{"compound": "Ag2Nb4O7(SeO3)4", "space_group": "P-1", "method": "hybrid DFT (HSE06)", "theoretical E_g [eV]": 3.08}
{"compound": "Cs3Ca2MgCl9", "space_group": "P-3m1", "method": "hybrid DFT (HSE06)", "theoretical E_g [eV]": 6.88}
{"compound": "rhombohedral TlIF6", "space_group": "R-3m, No. 166", "method": "hybrid DFT (HSE06)", "theoretical E_g [eV]": 4.43}
{"compound": "cubic NiO (nickel oxide)", "space_group": "Fm-3m, No. 225", "method": "GW (G0W0 from r2SCAN)", "theoretical E_g [eV]": 3.66, "measured": "band gap 3.7 eV (rock salt)"}